When Ca(111) deposited on MoN(0001) (δ-MoN structure) is calculated with r²SCAN+rVV10, the spacing is 1.39 Å. We ran r²SCAN+rVV10 on Cu3Au(111) deposited on BiOCl(001) (matlockite structure) and found that its spacing is 2.69 Å. When Sn(100) on TaN(110) (rock salt structure) is calculated with r²SCAN+rVV10, the spacing is 2.12 Å. We ran r²SCAN+rVV10 on W(110) deposited on MgGa2O4(001) (spinel structure) and found that its spacing is 2.01 Å.